Simulation summary

AlNiV (P4mm) by r²SCAN (remark: the magnetic order is undecided) => maximum local moment m_max 1.42 μ_B, saturation magnetic polarisation J_s 0.22 T, modulus of the electron spin polarization P(E_F) 10 %, energy gain of the FM state over the most stable alternative spin configuration 1 meV per magnetic atom